crystal & case & functional & remark & result \\
\hline
α-cristobalite SiO2(101) with 4.9 single Si-OH groups per nm² & reaction O-SiH2(NHtBu)* + H → O-SiH2* + tBuNH2 (ligand's removal by a hydrogen atom; following O-H* + SiH2(NHtBu)2 → O-SiH2(NHtBu)* + tBuNH2; the grafted Si is bonded to one O of the surface), surface supercell of 1.63 nm² & r2SCAN+rVV10 & the saddle covers only part of the step & Bader net atomic charge on the reacting Si atom, transition state 3.05 e; Bader net atomic charge on the reacting N atom, transition state -1.41 e; Bader net atomic charge on the reacting H atom, transition state 0.00 e \\
β-Si3N4(0001) with 6.0 NH2 and 6.0 NH per nm² & etch step (*N)2(*NH)Si(NH2) + FNO(g) → (*N)2(*NH)SiF + NH2(NO)(g) (FNO replacing NH2), 1.50 nm² cell & r2SCAN+rVV10 & - & QTAIM charge of the reacting Si atom in the transition state 3.23 e; QTAIM charge of the reacting F atom in the transition state -0.78 e \\